formula, symmetry, theory, result
W2Nb2Ge3Si5, "P4mm, tetragonal", SevenNet-l3i5 (machine-learned potential), G_VRH 88.42 GPa; isotropic Young's modulus in the Voigt–Reuss–Hill (VRH) scheme 231.1 GPa; second-order elastic constant C11 347.7 GPa; second-order elastic constant C12 150.7 GPa; second-order elastic constant C13 97.43 GPa; second-order elastic constant C33 407.3 GPa
BaMg3O4, Pm-3m, rigid-ion Morse (force field), G_VRH 54.34 GPa; isotropic Young's modulus in the Voigt–Reuss–Hill (VRH) scheme 136.2 GPa; highest zone-center phonon frequency of the computed cell 707.9 cm⁻¹; Poisson's ratio ν_H in the Hill approximation 0.253; polycrystalline longitudinal sound velocity 6.204 km/s; polycrystalline shear wave velocity 3.565 km/s
PtAuIn, Imma, PET-OMat-S (machine-learned potential), G_VRH 43.91 GPa; isotropic Young's modulus in the Voigt–Reuss–Hill (VRH) scheme 116.4 GPa; Poisson's ratio ν_H in the Hill approximation 0.325; polycrystalline longitudinal sound velocity 3.608 km/s; polycrystalline shear wave velocity 1.837 km/s; Debye temperature from elastic constants 220.2 K
ScRu2P2, I4/mmm, MACE-MPA-0 (machine-learned potential), G_VRH 60.45 GPa; isotropic Young's modulus in the Voigt–Reuss–Hill (VRH) scheme 161.9 GPa; second-order elastic constant C11 287.5 GPa; second-order elastic constant C12 114.6 GPa; second-order elastic constant C13 116.3 GPa; second-order elastic constant C33 245.8 GPa
Y4Zr3ScP4, "C2/m, monoclinic", MACE-MPA-0 (machine-learned potential), G_VRH 53.11 GPa; isotropic Young's modulus in the Voigt–Reuss–Hill (VRH) scheme 133.9 GPa; highest zone-center phonon frequency of the computed cell 246.8 cm⁻¹; mixing energy relative to YScP and YZrP in the I4/mmm structure 6.197 meV per atom; Poisson's ratio ν_H in the Hill approximation 0.261; polycrystalline longitudinal sound velocity 5.536 km/s
Si3Ge2Sn, "P3m1, trigonal", GFN1-xTB (tight binding), G_VRH 33.02 GPa; isotropic Young's modulus in the Voigt–Reuss–Hill (VRH) scheme 86.00 GPa; second-order elastic constant C11 119.7 GPa; second-order elastic constant C12 49.97 GPa; second-order elastic constant C13 43.38 GPa; second-order elastic constant C33 139.3 GPa
Zr4InGa, "I422, tetragonal", PET-OMAD-S (machine-learned potential), G_VRH 52.57 GPa; isotropic Young's modulus in the Voigt–Reuss–Hill (VRH) scheme 134.2 GPa; second-order elastic constant C11 160.7 GPa; second-order elastic constant C12 53.51 GPa; second-order elastic constant C13 78.39 GPa; second-order elastic constant C33 158.9 GPa
Sr4SnGeO8, "C2/m, monoclinic", DFT (r2SCAN), G_VRH 76.30 GPa; isotropic Young's modulus in the Voigt–Reuss–Hill (VRH) scheme 191.6 GPa; Poisson's ratio ν_H in the Hill approximation 0.255; polycrystalline longitudinal sound velocity 6.360 km/s; polycrystalline shear wave velocity 3.646 km/s
Ag2CdSiTe4, "I-42m, tetragonal", PET-MAD-S 1.6+D3(BJ) (machine-learned potential), G_VRH 14.03 GPa; isotropic Young's modulus in the Voigt–Reuss–Hill (VRH) scheme 38.30 GPa; second-order elastic constant C11 57.30 GPa; second-order elastic constant C12 41.90 GPa; second-order elastic constant C13 41.64 GPa; second-order elastic constant C33 60.36 GPa
Pb2Ca2IBr7, "Cm, monoclinic", PET-OMat-S+D3(BJ) (machine-learned potential), G_VRH 7.37 GPa; isotropic Young's modulus in the Voigt–Reuss–Hill (VRH) scheme 18.80 GPa; Poisson's ratio ν_H in the Hill approximation 0.276
Hf3S5Se, "Cm, monoclinic", PET-MAD-S 1.6+D3(BJ) (machine-learned potential), G_VRH 22.47 GPa; isotropic Young's modulus in the Voigt–Reuss–Hill (VRH) scheme 55.23 GPa; Poisson's ratio ν_H in the Hill approximation 0.229
Pb4MgSe5, "R-3m, rhombohedral", DFT (PBEsol), G_VRH 28.44 GPa; isotropic Young's modulus in the Voigt–Reuss–Hill (VRH) scheme 72.91 GPa; second-order elastic constant C11 88.00 GPa; second-order elastic constant C12 34.52 GPa; second-order elastic constant C13 43.25 GPa
InGaAlN3, P3m1, PET-OMat-S (machine-learned potential), G_VRH 86.54 GPa; isotropic Young's modulus in the Voigt–Reuss–Hill (VRH) scheme 218.3 GPa; second-order elastic constant C11 283.1 GPa; second-order elastic constant C12 87.67 GPa; second-order elastic constant C13 72.77 GPa; second-order elastic constant C33 341.6 GPa
CsCuTe, "P-6m2, hexagonal", PET-OMat-S (machine-learned potential), G_VRH 15.82 GPa; isotropic Young's modulus in the Voigt–Reuss–Hill (VRH) scheme 39.17 GPa; second-order elastic constant C11 60.54 GPa; second-order elastic constant C12 19.10 GPa; second-order elastic constant C13 8.78 GPa; second-order elastic constant C33 38.51 GPa
La2AgAuIn2Ga4, "C2, monoclinic", SevenNet-0 (machine-learned potential), G_VRH 13.23 GPa; isotropic Young's modulus in the Voigt–Reuss–Hill (VRH) scheme 37.33 GPa; highest zone-center phonon frequency of the computed cell 202.7 cm⁻¹; mixing energy relative to LaAuInGa2 and LaAgInGa2 in the Imm2 structure -1.660 meV per atom; Poisson's ratio ν_H in the Hill approximation 0.411; polycrystalline longitudinal sound velocity 3.320 km/s
Ba2Li, I4/mcm, PET-MAD-S 1.6 (machine-learned potential), G_VRH 6.57 GPa; isotropic Young's modulus in the Voigt–Reuss–Hill (VRH) scheme 15.77 GPa; second-order elastic constant C11 15.18 GPa; second-order elastic constant C12 2.72 GPa; second-order elastic constant C13 6.44 GPa; second-order elastic constant C33 18.93 GPa
Zr3InN, "Pm-3m, cubic", DFT (PBEsol), G_VRH 11.52 GPa; isotropic Young's modulus in the Voigt–Reuss–Hill (VRH) scheme 33.70 GPa; second-order elastic constant C11 155.1 GPa; second-order elastic constant C12 148.2 GPa; second-order elastic constant C44 24.25 GPa; Poisson's ratio ν_H in the Hill approximation 0.463
Ti4Zr3VGe4, "I-42m, tetragonal", PET-MAD-S 1.6 (machine-learned potential), G_VRH 33.33 GPa; isotropic Young's modulus in the Voigt–Reuss–Hill (VRH) scheme 91.00 GPa; highest zone-center phonon frequency of the computed cell 292.6 cm⁻¹; mixing energy relative to TiVGe and TiZrGe in the P4/nmm structure 33.99 meV per atom; Poisson's ratio ν_H in the Hill approximation 0.365; polycrystalline longitudinal sound velocity 4.985 km/s
LaScMo10, "I4/mmm, tetragonal", PET-OMAD-S (machine-learned potential), G_VRH 68.91 GPa; isotropic Young's modulus in the Voigt–Reuss–Hill (VRH) scheme 181.9 GPa; highest zone-center phonon frequency of the computed cell 250.0 cm⁻¹; mixing energy relative to ScMo5 and LaMo5 in the P4/mmm structure 32.23 meV per atom; Poisson's ratio ν_H in the Hill approximation 0.320; polycrystalline longitudinal sound velocity 5.224 km/s
TiTa2CN2, "P3m1, trigonal", PET-OMat-S (machine-learned potential), G_VRH 152.2 GPa; isotropic Young's modulus in the Voigt–Reuss–Hill (VRH) scheme 386.6 GPa; second-order elastic constant C11 508.5 GPa; second-order elastic constant C12 149.6 GPa; second-order elastic constant C13 133.3 GPa; second-order elastic constant C33 693.7 GPa
Ga7NP3As3, "R3m, rhombohedral", PET-OMat-S (machine-learned potential), G_VRH 39.76 GPa; isotropic Young's modulus in the Voigt–Reuss–Hill (VRH) scheme 100.5 GPa; second-order elastic constant C11 123.7 GPa; second-order elastic constant C12 51.00 GPa; second-order elastic constant C13 33.08 GPa; second-order elastic constant C33 155.4 GPa
Ti4ZrC4, I4/m, GFN1-xTB (tight binding), G_VRH 110.2 GPa; isotropic Young's modulus in the Voigt–Reuss–Hill (VRH) scheme 282.6 GPa; second-order elastic constant C11 368.2 GPa; second-order elastic constant C12 127.0 GPa; second-order elastic constant C13 141.9 GPa; second-order elastic constant C33 391.4 GPa
Ag2SnSe3, "Imm2, orthorhombic", MACE-MPA-0 (machine-learned potential), G_VRH 9.33 GPa; isotropic Young's modulus in the Voigt–Reuss–Hill (VRH) scheme 25.98 GPa; Poisson's ratio ν_H in the Hill approximation 0.392; polycrystalline longitudinal sound velocity 3.089 km/s; polycrystalline shear wave velocity 1.301 km/s; Debye temperature from elastic constants 143.1 K
NaAlP2Se6, "C2, monoclinic", vdW-DF2, G_VRH 11.03 GPa; isotropic Young's modulus in the Voigt–Reuss–Hill (VRH) scheme 28.32 GPa; Poisson's ratio ν_H in the Hill approximation 0.284